Computed values

Compound & Space group & System & Theory & Result \\
\hline
Ir9PdW2 & P4/mmm & neutral vacant Pd site, 48-atom cell & DFT (PBEsol) & density of states within about 0.4 eV of the Fermi level 0.698 states/eV per atom \\
Zr6C5O & C2/m & - & hybrid DFT (HSE06) & density of states within about 0.4 eV of the Fermi level 0.176 states/eV per atom \\
LaO8Pt2Sc & P-1 & - & DFT (PBEsol) & density of states within about 0.4 eV of the Fermi level 0.489 states/eV per atom \\
Ni3Pt2Si2 & C2/m & - & DFT (PBEsol) & density of states within about 0.4 eV of the Fermi level 0.549 states/eV per atom; shear modulus (Hill average) 68.85 GPa; Young's modulus (Hill average) 187.8 GPa; Poisson's ratio (Hill average) 0.364; longitudinal speed of sound in a polycrystal 5.162 km/s; transverse speed of sound in a polycrystal 2.387 km/s \\
Sb4Te7Y & P-3m1 & neutral H at an interstitial site, 36-atom cell & HSE06+D3(BJ) & density of states within about 0.4 eV of the Fermi level 0.295 states/eV per atom \\
AgVZr & P4/nmm & substitutional Mo impurity at the vanadium site, 1 in 8 & r2SCAN+SOC & density of states within about 0.4 eV of the Fermi level 0.835 states/eV per atom \\
Al4CuRu3 & Pmmm & substitutional Zn impurity at the Al site (next to 6 Al and 8 Ru), 1 in 16 & DFT (r2SCAN) & density of states within about 0.4 eV of the Fermi level 0.324 states/eV per atom \\
In2IrRh & Fm-3m & substitutional Au impurity at the Ir site, 1 in 8 & hybrid DFT (HSE06) & density of states within about 0.4 eV of the Fermi level 0.439 states/eV per atom \\
SrMg2Rh & Cmcm & In substituting for Mg, 1 in 16 & hybrid DFT (HSE06) & density of states within about 0.4 eV of the Fermi level 0.425 states/eV per atom \\
Y2PdGa7 & P4mm & neutral Y vacancy (next to 16 Ga), 30-atom cell & HSEsol & density of states within about 0.4 eV of the Fermi level 0.268 states/eV per atom \\
D022 niobium trialuminide & - & substitutional Bi impurity at the Nb site, 1 in 9 & hybrid DFT (HSE06) & density of states within about 0.4 eV of the Fermi level 0.234 states/eV per atom \\
CIn5N4 & I4/m & - & v2-sregTM & density of states within about 0.4 eV of the Fermi level 0.398 states/eV per atom \\
IrZr & P21/m & neutral vacant Ir site (11-fold site), 32-atom cell & HISS & density of states within about 0.4 eV of the Fermi level 0.298 states/eV per atom \\
Ag4Hf3V3 & Amm2 & - & DFT (PBEsol) & density of states within about 0.4 eV of the Fermi level 0.926 states/eV per atom \\
CuIn4Pd15 & P4/mmm & neutral vacant Pd site (site 3 of 6), 40-atom cell & DFT (r2SCAN) & density of states within about 0.4 eV of the Fermi level 0.738 states/eV per atom \\
Ti2V11 & R-3m & neutral vacant Ti site, 52-atom cell & DFT (PBEsol) & density of states within about 0.4 eV of the Fermi level 1.312 states/eV per atom \\